1. Pca2₁ Hf₀.₅Zr₀.₅O₂ with Ba on 6.25% and Nb on 12.5% of the cation sites, zero stress, single Hf₁₃Zr₁₃Nb₄Ba₂O₆₄ SQS, homogeneous polarization switching via Pbcm, O ions crossing the cation planes: DFT-PBEsol (remark: the same calculation in r2SCAN+rVV10 missed its lab check; real films switch at far lower fields) forward-switching intrinsic Ec, from the steepest gradient of the energy–polarization path 13.0 MV/cm, intrinsic Ec from the steepest slope of the path (backward) 14.5 MV/cm
2. polar orthorhombic (Pca21) HfO2 with Y on 6.25% of the cation sites and compensating vacancies on 1.56% of the O sites, (111) film at +3% biaxial strain, one quasi-random Hf30Y2O63 cell, uniform polarization reversal through the tetragonal structure: DFT (r2SCAN) (remark: the same calculation in r2SCAN+rVV10 missed its lab check; the tetragonal structure is no minimum here, so the path may pass by others; real films switch at far lower fields) forward-switching intrinsic Ec, from the steepest gradient of the energy–polarization path 13.2 MV/cm, intrinsic Ec from the steepest slope of the path (backward) 4.1 MV/cm
3. non-centrosymmetric orthorhombic Pca21 ZrO₂ co-substituted with N on 3.12% of the anion positions and H on 3.12% of the anion positions, crossing pathway (O through the cation planes, via Pbcm), uniform ferroelectric switching in a Zr₃₂O₆₀N₂H₂ supercell at zero stress: DFT (LDA) (remark: the same calculation in r2SCAN+rVV10 missed its lab check; real films switch at far lower fields) forward-switching intrinsic Ec, from the steepest gradient of the energy–polarization path 16.2 MV/cm, intrinsic Ec from the steepest slope of the path (backward) 15.8 MV/cm
4. polar orthorhombic (Pca21) ZrO2, (101) film at -2% biaxial strain, uniform polarization reversal with oxygen crossing the cation planes, through Pbcm: DFT (LDA) (remark: the same calculation in r2SCAN+rVV10 missed its lab check; real films switch at far lower fields) forward-switching intrinsic Ec, from the steepest gradient of the energy–polarization path 12.5 MV/cm, intrinsic Ec from the steepest slope of the path (backward) 12.6 MV/cm
5. polar orthorhombic (Pca21) ZrO2 with Y on 9.38% of the cation sites and V on 9.38% of the cation sites, stress-free, one quasi-random Zr26Y3V3O64 cell, uniform polarization reversal with the polar and spacer layers swapping roles: DFT-PBEsol (remark: the same calculation in r2SCAN+rVV10 missed its lab check; the polar phase is strongly distorted; real films switch at far lower fields) forward-switching intrinsic Ec, from the steepest gradient of the energy–polarization path 4.1 MV/cm, intrinsic Ec from the steepest slope of the path (backward) 4.7 MV/cm
6. AlN (wurtzite), In content 16.7% and Gd content 16.7% of cation sites, stress-free, single Al₃₂In₈Gd₈N₄₈ special quasirandom structure, collective polarization reversal through the hexagonal-BN-like intermediate: DFT-PBEsol (remark: the same calculation in r2SCAN+rVV10 missed its lab check; real films switch at far lower fields) forward-switching intrinsic Ec, from the steepest gradient of the energy–polarization path 26.1 MV/cm, intrinsic Ec from the steepest slope of the path (backward) 26.8 MV/cm